First-principles data

compound; space group; system; functional; remark; E_f [eV]
ZnPd6Mo; P4/mmm; Mo_Zn^0, 32-atom cell, from the pure elements; GAM; doubtful: it includes the strain energy of another functional's geometry; 2.86
Y8Ge3SbTe4; R-3m; N_i^0, 32-atom cell, from the pure elements; DFT (PBEsol); -; -0.33
rock-salt yttrium phosphide; -; H_i^0, 32-atom cell, Y-rich; PET-MAD-S 1.6 (machine-learned potential); -; 0.94
ZnRh4La2Ge3; P-4m2; Rh_Ge^0 (4-fold site), 30-atom cell, from the pure elements; PET-OMAD-S (machine-learned potential); -; 1.14